DFT results

## Ca₂CrNbO₆ (P2₁/c, monoclinic), (010) slab, top layer 2 O, then Ca, from the bulk band edges
hybrid DFT (HSE06) results
VBM depth below vacuum: 6.7 eV

## IrSiSr₂ (R3m, rhombohedral)
r2SCAN+rVV10 results
layer thickness between outermost atomic planes: 4.07 angstrom
layer strain upon isolation from the bulk: 1.7 %
stacking period per layer in the parent crystal: 8.35 angstrom
minimum interlayer atom–atom distance: 4.69 angstrom

## pyrochlore Y2Ti2O7 (Fd-3m), (110) surface, ending in half a plane of YTi over 2 O
DFT (r2SCAN) results
surface energy σ: 1.1 J m-2

## CFeGaY₂ (P4/mmm, tetragonal), (001) slab, top layer a half layer of FeGa, then Y₂C
DFT (r2SCAN) results
surface energy σ: 1.7 J m-2